Computed values

At the r²SCAN+rVV10 level, Cd on the Zn site at the 180° domain boundary on the (213̄0) plane in wurtzite ZnO (stepped IDB* (a kink each 2½ cells), propagating through movement of those kinks, net defect charge 0, one defect in each 89 Å² of wall) shows a shortest bond of Cd (at its best place at the wall) of 2.13 Å, a Bader charge of Cd (at its best place at the wall) of 1.22 e, a shortest bond of Cd (in its preferred domain) of 2.16 Å and a Bader charge of Cd (in its preferred domain) of 1.21 e.